Calculated properties

formula & space group & system & method & remark & E$_{form}$ [eV per atom] & expt. \\
\hline
tantalum oxide (Ta$_{2}$O$_{5}$) & Cmmm & - & rSCAN & doubtful: it includes the strain energy of another functional's geometry & -3.12 & Ta2O5 (phase not stated): formation enthalpy = -3.1 eV/atom (298 K) \\
cesium potassium manganese fluoride (CsK$_{2}$Mn$_{2}$F$_{7}$) & I4/mmm & - & PBE+U & - & -3.01 & - \\
Nb-Zn compound Nb$_{3}$Zn & Pmm2 & - & vdW-DF-cx & - & 0.09 & - \\
ordered Ta$_{0.5}$Nb$_{0.5}$S$_{4}$ & P422 & - & GGA-PBE & - & -0.54 & - \\
tantalum vanadium oxide (TaVO$_{5}$) & I4mm & - & GGA-PBE & doubtful: it includes the strain energy of another functional's geometry & -2.42 & - \\
MgAl2O4 & I4/mmm & - & GGA-PBEsol & - & -2.00 & MgAl2O4 (spinel, Fd-3m): formation enthalpy = -549.5 kcal/mol (298.15 K, activity-corrected Al-Mg melt equilibrium) \\
CdRuPSb & R3m & - & r²SCAN & doubtful: it includes the strain energy of another functional's geometry & 0.05 & - \\
ordered Sn$_{0.2}$Si$_{0.8}$C & R3m & - & revPBE & doubtful: it includes the strain energy of another functional's geometry & 0.07 & - \\
AlBNSb & R3m & - & revPBE+D3(BJ) & doubtful: it includes the strain energy of another functional's geometry & -0.18 & - \\
ordered TiSe$_{0.5}$Te$_{1.5}$ & P3m1 & - & r²SCAN & doubtful: it includes the strain energy of another functional's geometry & -0.82 & - \\
lanthanum scandium aluminum oxide (LaScAl$_{2}$O$_{6}$) & I-42m & - & BLYP & doubtful: it includes the strain energy of another functional's geometry & -3.33 & - \\
cadmium mercury zinc telluride (Cd$_{2}$HgZnTe$_{4}$) & P3m1 & P3m1 order with 30% unlike pairs & SevenNet-l3i5 (machine-learned potential) & - & -0.38 & - \\